Simulation summary

Hafnium incorporated on the gallium sublattice in zinc-blende GaAs (space group F-43m) (with the pure elements as reservoirs) was studied in rev-vdW-DF2 with HSE06 band edges (remark: not checked against measurements), where its energy of defect formation with the Fermi level at the gap centre equals 0.86 eV and its stable charge state q at midgap E_F equals 1 e.
Ruthenium incorporated on the aluminum sublattice in YAG (Al5Y3O12) (space group Ia-3d) (on the 16a site with 6 O neighbours at a mean 1.92 Å, with the pure elements as reservoirs) was studied in rev-vdW-DF2 with HSE06 band edges (remark: not checked against measurements), where its energy of defect formation with the Fermi level at the gap centre equals 6.78 eV and its stable charge state q at midgap E_F equals 1 e.
Within HSE06 hybrid DFT, silicon incorporated on the indium sublattice in InSb-I (with the pure elements as reservoirs) (remark: an unsure finite-size correction; not checked against measurements) is found to have an energy of defect formation with the Fermi level at the gap centre of 1.00 eV, a stable charge state q at midgap E_F of 1 e and a formation energy (charge +1, Fermi level at VBM) of 0.81 eV.
Within r2SCAN with HSE06 band edges, Gd on Si's site in 4H-SiC (space group P63mc) (on the 2a site with 4 C neighbours at a mean 1.88 Å, with the pure elements as reservoirs) (remark: not converged with the cell's size; the guest's 4f shell is frozen; not checked against measurements) is found to have an energy of defect formation with the Fermi level at the gap centre of 3.92 eV and a stable charge state q at midgap E_F of -1 e.
Within r2SCAN with HSE06 band edges, the magnesium interstitial in ZrO2 (space group Pca2_1) (with the pure elements as reservoirs) (remark: a lower state may be missing; not checked against measurements) is found to have an energy of defect formation with the Fermi level at the gap centre of 0.10 eV and a stable charge state q at midgap E_F of 2 e.
Within r2SCAN with HSE06 band edges, silicon incorporated on the aluminum sublattice in ordered In0.125Al0.875N (space group Cm) (an ordered alloy, on the 4b site with 4 N neighbours at a mean 1.89 Å, with the pure elements as reservoirs) (remark: not checked against measurements) is found to have an energy of defect formation with the Fermi level at the gap centre of 0.28 eV and a stable charge state q at midgap E_F of 1 e.
The phosphorus interstitial in Si-I (with the pure elements as reservoirs) was studied in r2SCAN with HSE06 band edges (remark: a lower state may be missing; not checked against measurements), where its energy of defect formation with the Fermi level at the gap centre equals 3.31 eV and its stable charge state q at midgap E_F equals 1 e.
Within r2SCAN with HSE06 band edges, zirconium incorporated on the lead sublattice in tetragonal TiPbO3 (space group P4mm) (with the pure elements as reservoirs) (remark: not checked against measurements) is found to have an energy of defect formation with the Fermi level at the gap centre of -5.42 eV and a stable charge state q at midgap E_F of 2 e.
Within HSE06 hybrid DFT, tellurium incorporated on the sulfur sublattice in 3R-MoS2 (space group R3m) (on the 3a site with 3 Mo neighbours at a mean 2.40 Å, with the pure elements as reservoirs) (remark: not checked against measurements) is found to have an energy of defect formation with the Fermi level at the gap centre of 1.13 eV, a stable charge state q at midgap E_F of 0.00 e and a formation energy (charge 0, Fermi level at VBM) of 1.13 eV.
Within HSE06 hybrid DFT, the chlorine interstitial in h-BN (with the pure elements as reservoirs) (remark: a lower state may be missing; not checked against measurements) is found to have an energy of defect formation with the Fermi level at the gap centre of 2.99 eV, a stable charge state q at midgap E_F of -1 e, a formation energy (charge +1, Fermi level at VBM) of 2.65 eV, a formation energy (charge 0, Fermi level at VBM) of 3.93 eV and a formation energy (charge -1, Fermi level at VBM) of 5.75 eV.
Within HSE06 hybrid DFT, the nickel interstitial in monoclinic HfO2 (with the pure elements as reservoirs) (remark: a lower state may be missing; a hybrid suits this metal reservoir poorly; not checked against measurements) is found to have an energy of defect formation with the Fermi level at the gap centre of 1.49 eV, a stable charge state q at midgap E_F of 1 e, a formation energy (charge +3, Fermi level at VBM) of -4.48 eV, a formation energy (charge +2, Fermi level at VBM) of -4.05 eV, a formation energy (charge +1, Fermi level at VBM) of -1.35 eV and a formation energy (charge 0, Fermi level at VBM) of 3.20 eV.
Within r2SCAN with HSE06 band edges, the carbon interstitial in wurtzite AlN (with the pure elements as reservoirs) (remark: a lower state may be missing; not checked against measurements) is found to have an energy of defect formation with the Fermi level at the gap centre of 6.68 eV and a stable charge state q at midgap E_F of 1 e.
Ru on Ge's site in α-GeTe (space group R3m) (with the pure elements as reservoirs) was studied in r2SCAN+rVV10 with HSE06 band edges (remark: not checked against measurements), where its energy of defect formation with the Fermi level at the gap centre equals 0.87 eV and its stable charge state q at midgap E_F equals 0.00 e.
Within HSE06 hybrid DFT, zirconium incorporated on the zinc sublattice in wurtzite ZnO (space group P6_3mc) (with the pure elements as reservoirs) (remark: a hybrid suits this metal reservoir poorly; not checked against measurements) is found to have an energy of defect formation with the Fermi level at the gap centre of -5.40 eV, a stable charge state q at midgap E_F of 2 e and a formation energy (charge +2, Fermi level at VBM) of -7.95 eV.
The boron interstitial in tetragonal TiBaO3 (space group P4mm) (with the pure elements as reservoirs) was studied in HSE06 hybrid DFT (remark: the perfect host is probably unstable at 0 K; a lower state may be missing; not checked against measurements), where its energy of defect formation with the Fermi level at the gap centre equals -2.53 eV, its stable charge state q at midgap E_F equals 3 e and its formation energy (charge +3, Fermi level at VBM) equals -7.58 eV.
The tungsten interstitial in ordered Sc0.125Al0.875N (space group Cm) (an ordered alloy, with the pure elements as reservoirs) was studied in r2SCAN with HSE06 band edges (remark: a lower state may be missing; not checked against measurements), where its energy of defect formation with the Fermi level at the gap centre equals 8.35 eV and its stable charge state q at midgap E_F equals 2 e.
Within HSE06 hybrid DFT, nickel incorporated on the tantalum sublattice in anosovite-type Ta3N5 (on the 8f site with 6 N neighbours at a mean 2.09 Å, with the pure elements as reservoirs) (remark: a hybrid suits this metal reservoir poorly; not checked against measurements) is found to have an energy of defect formation with the Fermi level at the gap centre of 6.71 eV, a stable charge state q at midgap E_F of -3 e, a formation energy (charge -1, Fermi level at VBM) of 8.43 eV, a formation energy (charge -2, Fermi level at VBM) of 9.08 eV and a formation energy (charge -3, Fermi level at VBM) of 10.11 eV.
Aluminum incorporated on the indium sublattice in cubic InP (space group F-43m) (with the pure elements as reservoirs) was studied in rev-vdW-DF2 with HSE06 band edges (remark: not checked against measurements), where its energy of defect formation with the Fermi level at the gap centre equals -0.92 eV and its stable charge state q at midgap E_F equals 0.00 e.
Arsenic incorporated on the tungsten sublattice in WO3 (space group P2_1/c) (with the pure elements as reservoirs) was studied in rev-vdW-DF2 with HSE06 band edges (remark: not checked against measurements), where its energy of defect formation with the Fermi level at the gap centre equals 6.43 eV and its stable charge state q at midgap E_F equals -1 e.
Sulfur incorporated on the nitrogen sublattice in sinoite (Si2ON2) (with the pure elements as reservoirs) was studied in HSE06 hybrid DFT (remark: not checked against measurements), where its energy of defect formation with the Fermi level at the gap centre equals 3.73 eV, its stable charge state q at midgap E_F equals 1 e, its formation energy (charge +1, Fermi level at VBM) equals 0.43 eV, its formation energy (charge -1, Fermi level at VBM) equals 9.66 eV and its formation energy (charge -3, Fermi level at VBM) equals 20.79 eV.
Within rev-vdW-DF2 with HSE06 band edges, bismuth incorporated on the lead sublattice in TiZrPb2O6 (space group R3m) (on the 3a site with 9 O neighbours at a mean 2.77 Å, with the pure elements as reservoirs) (remark: a lower state may be missing; not checked against measurements) is found to have an energy of defect formation with the Fermi level at the gap centre of 0.36 eV and a stable charge state q at midgap E_F of 1 e.
The nitrogen interstitial in B4C (space group Cm) (with the pure elements as reservoirs) was studied in r2SCAN with HSE06 band edges (remark: a lower state may be missing; not checked against measurements), where its energy of defect formation with the Fermi level at the gap centre equals 1.19 eV and its stable charge state q at midgap E_F equals -1 e.
Within HSE06 hybrid DFT, As on Ge's site in Ge4Se3S (space group P-1) (an ordered alloy, on the 2i site with 1 S + 2 Se neighbours at a mean 2.53 Å, with the pure elements as reservoirs) (remark: not checked against measurements) is found to have an energy of defect formation with the Fermi level at the gap centre of 0.91 eV, a stable charge state q at midgap E_F of 1 e, a formation energy (charge +1, Fermi level at VBM) of 0.17 eV and a formation energy (charge -1, Fermi level at VBM) of 1.99 eV.
Carbon incorporated on the oxygen sublattice in ordered Hf0.5Zr0.5O2 (space group P-1) (an ordered alloy, on the 2i site with 1 Hf + 2 Zr + 1 O neighbours at a mean 2.20 Å, with the pure elements as reservoirs) was studied in r2SCAN with HSE06 band edges (remark: not checked against measurements), where its energy of defect formation with the Fermi level at the gap centre equals 8.47 eV and its stable charge state q at midgap E_F equals 3 e.